Simulation summary

HSE06 predicts that Al2 Ga1 Zn9 (P1̄, triclinic) has an average volume per atom of 16 A^3/atom. r2SCAN+SOC predicts that Mo2 Rh3 Ru1 Si2 (I4mm, tetragonal) has an average volume per atom of 13 A^3/atom. r2SCAN+D3(BJ) gives 2H-SnS2 (P-3m1) (+2.4% uniaxial strain along [11-20]) an average volume per atom of 23 A^3/atom. PBEsol predicts that P1 Rh4 Si1 (R3̄m, rhombohedral) has an average volume per atom of 14 A^3/atom. HSE06 gives C2 In1 Sn1 Y6 (Fm3̄m, cubic) an average volume per atom of 23 A^3/atom. LDA gives Al3 Ru4 W1 (Pmmm, orthorhombic) an average volume per atom of 13 A^3/atom. LDA gives S8 Ti3 Zr1 (R3̄m, rhombohedral) (at p = 3 GPa) an average volume per atom of 18 A^3/atom. Stillinger-Weber (force field) predicts that Hg4CdSe2Te3 (Imm2) (-0.5% biaxial strain in the (010) plane) has an average volume per atom of 31 A^3/atom. HSE06 gives CaLaPdZn2 (Imm2) an average volume per atom of 23 A^3/atom. r2SCAN predicts that Al1 Ga2 P3 (P3m1, trigonal) ((0001) in-plane biaxial strain of +2%) has an average volume per atom of 21 A^3/atom. HSEsol predicts that Ge2 Ru3 Ta1 (P4/mmm, tetragonal) has an average volume per atom of 14 A^3/atom. HSE06 gives Cu4 Ni1 (I4/m, tetragonal) an average volume per atom of 12 A^3/atom. r2SCAN gives Mg2CdZnS4 (P-4m2) an average volume per atom of 23 A^3/atom. HSE06+D3(BJ) predicts that As6 Pb1 Sn5 (Cm, monoclinic) has an average volume per atom of 26 A^3/atom. PBEsol predicts that Ca2 S3 Sc1 (P3̄m1, trigonal) has an average volume per atom of 20 A^3/atom. r2SCAN gives Cs2 S4 Sr1 Zn2 (C2/m, monoclinic) an average volume per atom of 28 A^3/atom.